Simulation summary

crystal & method & remark & H(TS) − ΣH(isolated starting reactants) at 298 K for step 2 of 2 on the singlet path [kJ mol⁻¹] \\
\hline
gas-phase ligand exchange Ta((CH3)3CN)(N(CH3)2)3 + SiH2Cl2 → Ta((CH3)3CN)(N(CH3)2)2Cl + SiH2ClN(CH3)2 & ωB97M-V//ωB97X-D3(BJ) & not checked against measurements & -8.5 \\
gas-phase oxidative addition MoHCp(CO)2 + H2 → MoH3Cp(CO)2 & PW6B95-D3(BJ)//ωB97X-D3(BJ) & the same calculation in ωB97M-V missed its lab check on activation energies & -102.8 \\